Simulation summary

| Crystal | Symmetry | System | Method | Surface energy [J/m²] |
|---|---|---|---|---|
| Sn3Sc5 | No. 193 | (10-11)-oriented surface, Sc-terminated, with Sn beneath | r2SCAN meta-GGA | 1.41 |
| Pt4Ni3Ta | No. 139 | (114)-oriented surface, Pt4Ni3Ta-terminated, with Pt4Ni3Ta beneath | r2SCAN meta-GGA | 1.96 |
| AsTeSe | No. 12 | (11-2)-oriented surface, AsTeSe-terminated, with AsTeSe beneath | r2SCAN+rVV10 | 0.27 |
| MnBaS2 | No. 63 | (010)-oriented surface, S-terminated, with Ba beneath | r2SCAN+rVV10 | 0.78 |
| K2NiO2 | I4/mmm | (001) surface, ending in K over O | r2SCAN+U | 0.25 |
| Al4Zr5 | No. 193 | (10-11)-oriented surface, terminated by half a plane of ZrAl, with Zr beneath | r2SCAN meta-GGA | 1.90 |
| Pt5Co3 | No. 65 | (221)-oriented surface, Pt5Co3-terminated, with Pt5Co3 beneath | r2SCAN meta-GGA | 1.74 |
| RbW3Cl9 | P-3 | (0001) surface, ending in Rb over 6 Cl | r2SCAN+U | 0.09 |
| Mn3C2 | No. 167 | (01-12)-oriented surface, Mn-terminated, with C beneath | r2SCAN meta-GGA | 1.75 |
| Zr3WN6 | Cmc21 | (130) surface, ending in N over Zr and N | r2SCAN meta-GGA | 1.65 |
| V2Sr3O8 | No. 166 | (0001)-oriented surface, Sr-terminated, with 3 O beneath | r2SCAN meta-GGA | 0.80 |
| A15 Mo3Pt | Pm-3n | (111) surface, ending in half a plane of Pt over 3 Mo | r2SCAN meta-GGA | 2.90 |
| Ni4Nb2O9 | Pbcn | (100) surface, ending in Ni2O2 over O | r2SCAN+U | 1.18 |
| AlSr3N3 | No. 14 | (10-1)-oriented surface, terminated by 2 Sr, with SrAl beneath | r2SCAN meta-GGA | 0.96 |
| ZnPd2Mg8 | No. 12 | (201)-oriented surface, Mg-terminated, with Mg and Mg beneath | r2SCAN meta-GGA | 0.85 |
| RuCoSrO6 | No. 149 | (11-22)-oriented surface, terminated by half a plane of O, with O, half a plane of O and SrCoRu beneath | r2SCAN+U | 0.69 |